DFT results

compound & space group & system & theory & remark & formation energy ΔE$_{f}$ with the Fermi level at the center of the bandgap [eV] & q minimizing the formation energy E$_{f}$(q) at E$_{F}$ = E$_{g}$/2 above the VBM [e] \\
\hline
tetragonal Al$_{2}$SbAs & P$\bar{4}$m2 & silver in an interstitial position, ordered alloy, elemental reference states for all atomic chemical potentials & r2SCAN+rVV10 with HSE06 band edges & a lower state may be missing; not checked against measurements & 1.24 & 1 \\